formula	symmetry	case	functional	remark	result
tetragonal FeAgP	P4/nmm	at 1.5 GPa	PBEsol	-	density of states within about 0.2 eV of the Fermi level 0.317 states/eV per atom
tetragonal Au8Ni	I4/mmm	+2% uniaxial strain along [100]	r2SCAN	-	density of states within about 0.2 eV of the Fermi level 0.373 states/eV per atom; energy relative to the unstrained cell 1.126 meV/atom; uniaxial stress, positive in tension 0.907 GPa
CrB-type NbB	-	-1% uniaxial strain along [100]	LDA	-	density of states within about 0.2 eV of the Fermi level 0.245 states/eV per atom; mean Fermi velocity 5.930 10⁵ m/s
trigonal Zr3SSe3Te2	P3m1	+2.4% biaxial strain in the (0001) plane, other dimensions held	MS-B86bl	-	density of states within about 0.2 eV of the Fermi level 0.150 states/eV per atom
tetragonal InAg2CuBa	I4mm	-	PBEsol	-	density of states within about 0.2 eV of the Fermi level 0.462 states/eV per atom
MgZrAg	P4/nmm	-	LDA	-	density of states within about 0.2 eV of the Fermi level 0.406 states/eV per atom
tetragonal AgPt4Sr2Sb3	P-4m2	-4.5% uniaxial strain along [001], other dimensions held	PBEsol	doubtful	density of states within about 0.2 eV of the Fermi level 0.365 states/eV per atom
Ta2Au3	I4/mmm	-1% uniaxial strain along [100]	r2SCAN	-	density of states within about 0.2 eV of the Fermi level 0.543 states/eV per atom; energy relative to the unstrained cell 1.324 meV/atom; uniaxial stress, positive in tension -2.184 GPa